LiMnGeF7 (P2)
functional: HSE06 hybrid DFT
calculated band gap: 3.85 eV